{"compound": "TaW3", "space_group": "Cm, #8", "method": "r2SCAN meta-GGA", "nearest neighbours (Ta–W) [Å]": 2.74, "nearest neighbours (W–W) [Å]": 2.74}
{"compound": "Hf5CoSn3", "space_group": "P63/mcm", "method": "r2SCAN meta-GGA", "electrons per atom (filled shells, Sn 5p)": 3.0, "band centre from the Fermi level (filled shells, Sn 5p) [eV]": -3.04}
{"compound": "C9H10EuN3O9", "space_group": "P-1, #2", "method": "r2SCAN+rVV10", "hole mass within layers [m_e]": 6.5, "hole density of states mass [m_e]": 9.0, "effective density of valence states at 300 K [per cm³]": 6.8e+20, "distance to the next valence band of its spin [eV]": 0.06, "distance to the valence top of the other spin [eV]": 0.01}
{"compound": "AcIn2PuTe4", "space_group": "P2/m, #10", "method": "r2SCAN+rVV10", "formation energy [eV/atom]": -1.07}
{"compound": "CaY3Si8", "space_group": "P-4m2, #115", "method": "r2SCAN meta-GGA", "permittivity at 633 nm (ε1)": -4.5, "permittivity at 633 nm (ε2)": 21}
{"compound": "VRh4CuGa2", "space_group": "P4/mmm, #123", "method": "r2SCAN meta-GGA", "electrons per atom (filled shells, V 3d)": 3.7, "band centre from the Fermi level (filled shells, V 3d) [eV]": -2.84, "electrons per atom (filled shells, Rh 4d)": 8.4, "band centre from the Fermi level (filled shells, Rh 4d) [eV]": -3.06, "electrons per atom (filled shells, Cu 3d)": 9.7, "band centre from the Fermi level (filled shells, Cu 3d) [eV]": -2.49}
{"compound": "Sr3Pt2Ga4", "space_group": "C2/m", "method": "r2SCAN meta-GGA", "volume [Å³/atom]": 24.6}
{"compound": "GaCr5S8", "space_group": "Cm", "method": "r2SCAN meta-GGA", "net magnetic moment [μB/atom]": 0.00}
{"compound": "C18H15Cl3PSb", "space_group": "P-1", "method": "r2SCAN+rVV10", "electrons per atom (filled shells, C 2p)": 3.1, "electrons per atom (filled shells, Sb 5s)": 1.9, "band centre from the valence band top (filled shells, Sb 5s) [eV]": -7.48, "electrons per atom (filled shells, Sb 5p)": 2.2, "electrons per atom (filled shells, P 3p)": 2.8, "electrons per atom (filled shells, H 1s)": 0.7}
{"compound": "V2CrFe", "space_group": "P4/mmm, #123", "method": "r2SCAN meta-GGA", "Curie temperature [K]": 1810, "mean field temperature [K]": 2520, "Curie Weiss temperature [K]": -6000, "magnon bandwidth [meV]": 843}
{"compound": "Cs3RbMo2O8", "space_group": "P-3m1, #164", "method": "r2SCAN meta-GGA", "electrons per atom (filled shells, Cs 5p)": 5.9, "band centre from the valence band top (filled shells, Cs 5p) [eV]": -5.94, "electrons per atom (filled shells, Rb 4p)": 6.0, "band centre from the valence band top (filled shells, Rb 4p) [eV]": -8.09, "electrons per atom (filled shells, Mo 4d)": 3.5, "band centre from the valence band top (filled shells, Mo 4d) [eV]": -2.83}
{"compound": "KHSiO3", "space_group": "Cmce, #64", "method": "r2SCAN shifted to the HSE06 gap", "refractive index at 589 nm (along a)": 1.52, "refractive index at 589 nm (along b)": 1.57, "refractive index at 589 nm (along c)": 1.52, "measured": "KHSiO3 (phase not stated): refractive index = 1.5 (at 589 nm, middle principal value)"}
{"compound": "Pt9CuSb2", "space_group": "P4/mmm, #123", "method": "r2SCAN meta-GGA", "colour CIELAB (L*)": 83, "colour CIELAB (a*)": 1, "colour CIELAB (b*)": 0.00, "colour CIELAB (C*)": 1}
{"compound": "PtAsS", "space_group": "P2_13, #198", "method": "r2SCAN meta-GGA", "reflectance (450 nm) [%]": 40, "reflectance (550 nm) [%]": 37, "reflectance (633 nm) [%]": 29, "reflectance (650 nm) [%]": 29}
{"compound": "BaAg2GaAl", "space_group": "Imm2, #44", "method": "r2SCAN meta-GGA", "unscreened plasma energy of free electrons [eV]": 4.30, "least unscreened plasma energy over polarisations [eV]": 4.08, "lowest plasmon [eV]": 9.85, "plasmonic quality −ε1/ε2 at 633 nm": 0.48, "sunlight absorbed by an opaque piece [%]": 40, "daylight through a 10 nm film [%]": 25}
{"compound": "Sb4Se3S3", "space_group": "P2_1/m, #11", "method": "r2SCAN+rVV10", "elastic constant (C44) [GPa]": 5.6, "elastic constant (C55) [GPa]": 15.7, "elastic constant (C66) [GPa]": 26.6, "elastic constant (C15) [GPa]": 1.0, "elastic constant (C25) [GPa]": -0.1, "elastic constant (C35) [GPa]": 0.1}
{"compound": "Mg5Rh6Ge", "space_group": "Immm, #71", "method": "r2SCAN meta-GGA", "interband ε2 (3 eV)": 10, "interband ε2 (5 eV)": 6.7}
{"compound": "LaYCuSi3", "space_group": "Fmmm, #69", "method": "r2SCAN meta-GGA", "wavelength (dip in reflectance) [nm]": 460, "reflectance (dip in reflectance) [%]": 44}
{"compound": "Ba2PuOsO6", "space_group": "Fm-3m, #225", "method": "r2SCAN meta-GGA", "net magnetic moment [μB/atom]": 0.00}
{"compound": "Ba4Zr3TiO12", "space_group": "I4mm", "method": "HSE06 hybrid DFT", "calculated band gap with spin-orbit coupling [eV]": 4.14}
{"compound": "Pt(NO3)2", "space_group": "P2_1/c, #14", "method": "HSE06 hybrid DFT", "calculated least direct gap [eV]": 3.59, "calculated band gap with spin-orbit coupling [eV]": 3.42, "calculated least direct gap with spin-orbit coupling [eV]": 3.42}
{"compound": "Rb2CaSn2S4", "space_group": "C2/m", "method": "r2SCAN + SOC", "r2SCAN gap with the coupling [eV]": 1.13}
{"compound": "MnFe8", "space_group": "I4/mmm, #139", "method": "r2SCAN meta-GGA", "wavelength (dip in reflectance) [nm]": 410, "reflectance (dip in reflectance) [%]": 52}
{"compound": "Zr2IrCu", "space_group": "P2_1/m, #11", "method": "r2SCAN meta-GGA", "remark": "metallic, and in good metals electrons carry most of the heat", "bulk over shear modulus": 3.24, "longitudinal sound speed [km/s]": 4.61, "transverse sound speed [km/s]": 2.15, "mean sound speed [km/s]": 2.43, "Debye temperature [K]": 275, "minimum lattice thermal conductivity [W/(m K)]": 0.72}
{"compound": "URhGe2", "space_group": "Immm, #71", "method": "r2SCAN meta-GGA", "largest spin moment within a sphere [μB]": 2.48}
{"compound": "CsFe2Se3", "space_group": "Cmcm, #63", "method": "r2SCAN+rVV10", "hole mass (along c) [m_e]": 1.3, "hole mass (along a) [m_e]": 4.1, "hole mass (along b) [m_e]": 4.6}
{"compound": "Mg3Ir3Zn2B", "space_group": "P-62m", "method": "r2SCAN meta-GGA", "mean Bader basin volume (Mg) [Å³]": 5.0, "mean Bader basin volume (Ir) [Å³]": 22.5, "mean Bader basin volume (Zn) [Å³]": 16.5, "mean Bader basin volume (B) [Å³]": 7.0}
{"compound": "CsScCrCl6", "space_group": "C2, #5", "method": "r2SCAN+U+rVV10", "energy above hull [meV/atom]": 42, "density [g/cm³]": 2.61}
{"compound": "Ba4PtSi3", "space_group": "Pmm2, #25", "method": "r2SCAN meta-GGA", "volume [Å³/atom]": 31.7}
{"compound": "La8As3NSe4", "space_group": "R-3m, #166", "method": "r2SCAN+rVV10", "reflectance (450 nm) [%]": 27, "reflectance (550 nm) [%]": 23, "reflectance (633 nm) [%]": 15, "reflectance (650 nm) [%]": 14}
{"compound": "Tb2Co2I", "space_group": "P6_3/mmc, #194", "method": "r2SCAN meta-GGA", "field gradient Vzz (Co) [×10²¹ V/m²]": 3.81, "field gradient's asymmetry (Co)": 0.00, "quadrupole coupling size (Co) [MHz]": 38.7, "highest NQR line (Co) [MHz]": 8.30, "field gradient Vzz (I) [×10²¹ V/m²]": 13.8, "field gradient's asymmetry (I)": 0.00}
{"compound": "CaVTeO6", "space_group": "P-31c, #163", "method": "r2SCAN meta-GGA", "Curie Weiss temperature [K]": -21}